- Mo6 Ti1 V5 (No. 71): DFT-r2SCAN (remark: metallic, and in good metals electrons carry most of the heat) bulk over shear modulus 4.83, longitudinal sound speed 5.85 km/s, transverse sound speed 2.36 km/s, mean sound speed 2.67 km/s, Debye temperature 326 K, minimum lattice thermal conductivity 0.99 W/(m K)
- potassium tetrafluoroaluminate (No. 11): DFT-r2SCAN bulk over shear modulus 1.79, longitudinal sound speed 5.28 km/s, transverse sound speed 2.99 km/s, mean sound speed 3.32 km/s, Debye temperature 414 K, minimum lattice thermal conductivity 1.1 W/(m K)
- Au2 Cu1 Hf3 Zn3 (No. 189): DFT-r2SCAN (remark: metallic, and in good metals electrons carry most of the heat) bulk over shear modulus 2.05, longitudinal sound speed 4.33 km/s, transverse sound speed 2.36 km/s, mean sound speed 2.63 km/s, Debye temperature 304 K, minimum lattice thermal conductivity 0.76 W/(m K)
- In2 La9 Sn1 (No. 123): DFT-r2SCAN (remark: metallic, and in good metals electrons carry most of the heat) bulk over shear modulus 1.60, longitudinal sound speed 3.20 km/s, transverse sound speed 1.87 km/s, mean sound speed 2.07 km/s, Debye temperature 193 K, minimum lattice thermal conductivity 0.38 W/(m K)
- Ba1 Pd1 Sb2 Zn1 (No. 129): r²SCAN+rVV10 (remark: metallic, and in good metals electrons carry most of the heat) bulk over shear modulus 2.24, longitudinal sound speed 3.79 km/s, transverse sound speed 2.01 km/s, mean sound speed 2.24 km/s, Debye temperature 229 K, minimum lattice thermal conductivity 0.51 W/(m K)
- ordered SrCu₂Sb₀.₅As₁.₅ (No. 115): DFT-r2SCAN (remark: metallic, and in good metals electrons carry most of the heat) bulk over shear modulus 2.21, longitudinal sound speed 4.37 km/s, transverse sound speed 2.32 km/s, mean sound speed 2.60 km/s, Debye temperature 287 K, minimum lattice thermal conductivity 0.69 W/(m K)
- Al8 Rh2 Ti1 (No. 71): DFT-r2SCAN (remark: metallic, and in good metals electrons carry most of the heat) bulk over shear modulus 1.76, longitudinal sound speed 7.03 km/s, transverse sound speed 4.00 km/s, mean sound speed 4.45 km/s, Debye temperature 533 K, minimum lattice thermal conductivity 1.4 W/(m K)
- Bi3 Hf1 Zr2 (No. 63): r²SCAN+rVV10 (remark: metallic, and in good metals electrons carry most of the heat) bulk over shear modulus 1.67, longitudinal sound speed 3.92 km/s, transverse sound speed 2.26 km/s, mean sound speed 2.51 km/s, Debye temperature 257 K, minimum lattice thermal conductivity 0.55 W/(m K)